First-principles data

RPBE on rescaled r2SCAN geometries predicts that N_{i} in Ag [#225] (under 1 bar each of NH3 and H2, if no compound forms) (remark: the same calculation in r2SCAN missed its lab check on heats of solution) has a common logarithm of the equilibrium N-to-host atom ratio in solid solution at 100 °C of -52.6, a common logarithm of the equilibrium N-to-host atom ratio in solid solution at 400 °C of -28.4 and a common logarithm of the equilibrium N-to-host atom ratio in solid solution at 800 °C of -17.0.
r2SCAN+rVV10 on rescaled r2SCAN geometries gives N_{i} in Ta [#229] (under 1 bar each of NH3 and H2, if no compound forms) (remark: the same calculation in r2SCAN missed its lab check on heats of solution; beyond the dilute limit, so only a formal value) a common logarithm of the equilibrium N-to-host atom ratio in solid solution at 100 °C of 34.1, a common logarithm of the equilibrium N-to-host atom ratio in solid solution at 400 °C of 19.7 and a common logarithm of the equilibrium N-to-host atom ratio in solid solution at 800 °C of 13.2.
PBEsol on rescaled r2SCAN geometries gives interstitial N in W2C [P-31m] (N takes a site of C and pushes that atom out, under 1 bar each of NH3 and H2, if no compound forms) (remark: not checked against measurements; the lowest interstitial has a host atom off its site, which may take a high barrier to reach; in the undisturbed crystal it would dissolve less, bind to vacancies more strongly and perhaps move faster) a common logarithm of the equilibrium N-to-host atom ratio in solid solution at 100 °C of -19.3, a common logarithm of the equilibrium N-to-host atom ratio in solid solution at 400 °C of -10.1 and a common logarithm of the equilibrium N-to-host atom ratio in solid solution at 800 °C of -5.6.